At the a fit to the RPA's screening (on r²SCAN's bands) level, Ga₃AsS₃ [Pmn2₁, orthorhombic] shows an inverse range of the screening of 1.23 Å⁻¹.

According to a fit to the RPA's screening (on r²SCAN's bands), AgInSe2 [Pmc21] has an inverse range of the screening of 1.17 Å⁻¹.

At the a fit to the RPA's screening (on r²SCAN's bands) level, Ta(AsO₃)(TeO₃) [P2₁, monoclinic] shows an inverse range of the screening of 1.32 Å⁻¹.

At the a fit to the RPA's screening (on r²SCAN's bands) level, inverse spinel magnesium orthostannate [Imma, orthorhombic] shows an inverse range of the screening of 1.40 Å⁻¹.

According to a fit to the RPA's screening (on r²SCAN's bands), ordered MgCd₂GeTe₁.₅Se₂.₅ [P3m1, trigonal] has an inverse range of the screening of 1.13 Å⁻¹.

According to a fit to the RPA's screening (on r²SCAN's bands), SrZn₂P₂ [P-3m1, trigonal] has an inverse range of the screening of 1.26 Å⁻¹.

At the a fit to the RPA's screening (on r²SCAN's bands) level, Al₂Ti₃Si₂O₁₃ [P312, trigonal] shows an inverse range of the screening of 1.39 Å⁻¹.

According to a fit to the RPA's screening (on r²SCAN's bands), Li₂MgSe₂ [P4₂/nmc, tetragonal] has an inverse range of the screening of 1.14 Å⁻¹.

According to a fit to the RPA's screening (on r²SCAN's bands), BeAl₂GeN₄ [Pmn2₁, orthorhombic] has an inverse range of the screening of 1.41 Å⁻¹.

According to a fit to the RPA's screening (on r²SCAN's bands), GaRhO₃ [P6₃/mmc, hexagonal] has an inverse range of the screening of 1.48 Å⁻¹.

According to a fit to the RPA's screening (on r²SCAN's bands), 4H-zinc(II) sulfide has an inverse range of the screening of 1.28 Å⁻¹.

According to a fit to the RPA's screening (on r²SCAN's bands), BaAu2SnTe4 [C2221] has an inverse range of the screening of 1.14 Å⁻¹.

According to a fit to the RPA's screening (on r²SCAN's bands), NaGaSb₄ [F222, orthorhombic] has an inverse range of the screening of 1.10 Å⁻¹.

According to a fit to the RPA's screening (on r²SCAN's bands), Bi₂O₃ (bismuth trioxide) [Iba2, orthorhombic] has an inverse range of the screening of 1.29 Å⁻¹.

At the a fit to the RPA's screening (on r²SCAN's bands) level, Tl₂SiO₃ [Cmc2₁, orthorhombic] shows an inverse range of the screening of 1.23 Å⁻¹.

According to a fit to the RPA's screening (on r²SCAN's bands), NaCuAl₂Te₄ [Pmn2₁, orthorhombic] has an inverse range of the screening of 1.12 Å⁻¹.